Computed values

compound & symmetry & case & functional & remark & result \\
\hline
YInSnMoS8 & I-4m2 & at 1.5 GPa & vdW-DF2 & doubtful & density of states within about 0.4 eV of the Fermi level 0.301 states/eV per atom \\
orthorhombic tantalum tungsten selenide TaW$_3$Se$_8$ & Imm2 & - & r2SCAN+rVV10 & doubtful & density of states within about 0.4 eV of the Fermi level 0.230 states/eV per atom \\
orthorhombic intermetallic CdZn$_{11}$ & Pmm2 & +1% equibiaxial strain in (100) & PBE & doubtful & density of states within about 0.4 eV of the Fermi level 0.263 states/eV per atom \\
tetragonal cobalt nickel silicide CoNi$_3$Si$_8$ & P4/mmm & +2% equibiaxial strain in (001) & LDA & - & density of states within about 0.4 eV of the Fermi level 0.231 states/eV per atom \\
orthorhombic tungsten molybdenum rhenium selenide W$_2$MoReSe$_8$ & Pmm2 & - & LAK & - & density of states within about 0.4 eV of the Fermi level 0.214 states/eV per atom \\
monoclinic PbSiCSn & Cm & - & PBEsol & - & density of states within about 0.4 eV of the Fermi level 0.334 states/eV per atom \\
TaSSe & P-3m1 & P-3m1 order with 25% unlike pairs & r²SCAN & doubtful & density of states within about 0.4 eV of the Fermi level 0.612 states/eV per atom \\
hexagonal vanadium manganese aluminum carbide VMnAlC & P$\bar{6}$m2 & - & PBE & - & density of states within about 0.4 eV of the Fermi level 0.730 states/eV per atom; spin polarisation near the Fermi level 4.50 %; largest spin moment on one atom 1.348 μB \\
orthorhombic iridium nickel silicide IrNi$_3$Si$_8$ & Cmmm & - & r²SCAN & - & density of states within about 0.4 eV of the Fermi level 0.212 states/eV per atom \\
trigonal intermetallic AuCu$_9$Sn$_2$ & P3m1 & - & PBE & doubtful & density of states within about 0.4 eV of the Fermi level 0.330 states/eV per atom \\
trigonal Nb$_5$TiC$_3$B$_3$ & P3m1 & at 7.5 GPa & SCAN & - & density of states within about 0.4 eV of the Fermi level 0.329 states/eV per atom \\
In2GaAlO4 & P312 & - & optB88-vdW & doubtful & density of states within about 0.4 eV of the Fermi level 0.046 states/eV per atom \\
hexagonal intermetallic HfAg$_3$ & P6$_3$/mmc & same cell size and shape as HfPd$_3$ & vdW-DF-cx & - & density of states within about 0.4 eV of the Fermi level 0.921 states/eV per atom \\
trigonal Ga$_3$N$_2$P & P3m1 & (0001) in-plane biaxial strain of +2.4%, no out-of-plane cell relaxation & r²SCAN & - & density of states within about 0.4 eV of the Fermi level 0.038 states/eV per atom; energy relative to the unstrained cell 15.33 meV/atom; mean in-plane stress, positive in tension 6.961 GPa \\
hexagonal Ti$_4$CP$_2$ & P$\bar{6}$2m & - & BLYP & - & density of states within about 0.4 eV of the Fermi level 0.688 states/eV per atom \\
trigonal tin molybdenum selenide SnMoSe$_4$ & P$\bar{3}$m1 & - & PBE+D3(BJ) & - & density of states within about 0.4 eV of the Fermi level 0.276 states/eV per atom \\
VW4Si10 & I4/mmm & at 4 GPa & TPSS & - & density of states within about 0.4 eV of the Fermi level 0.204 states/eV per atom \\
orthorhombic intermetallic NbRuCo$_2$ & Pmm2 & [100] axis strained uniaxially by -0.5% & PBEsol & - & density of states within about 0.4 eV of the Fermi level 1.070 states/eV per atom; energy relative to the unstrained cell 0.276 meV/atom; uniaxial stress, positive in tension -1.101 GPa \\
GeSi14C & P3m1 & +1.6% uniaxial strain along [11-20], other dimensions held & PBE & - & density of states within about 0.4 eV of the Fermi level 0.068 states/eV per atom \\
orthorhombic vanadium cobalt silicide VCoSi & Pnma & - & PBE & doubtful: the average over energy may be far from the value at the Fermi level itself, and can even change the other way & density of states within about 0.4 eV of the Fermi level 0.796 states/eV per atom \\
monoclinic zirconium titanium nitride ZrTi$_2$N$_3$ & C2/m & -1.2% equibiaxial strain in (010) & TPSS & - & density of states within about 0.4 eV of the Fermi level 0.386 states/eV per atom \\
monoclinic calcium hafnium aluminum antimonide CaHfAl$_5$Sb$_5$ & Cm & -0.5% equibiaxial strain in (010) & PBE & - & density of states within about 0.4 eV of the Fermi level 0.419 states/eV per atom \\
trigonal Sn$_2$Ge$_7$Pb$_3$ & P3m1 & - & r2SCAN+rVV10 & - & density of states within about 0.4 eV of the Fermi level 0.217 states/eV per atom \\
orthorhombic lead hafnium titanium selenide Pb$_3$HfTi$_2$Se$_9$ & Cmmm & - & PBE & - & density of states within about 0.4 eV of the Fermi level 0.339 states/eV per atom \\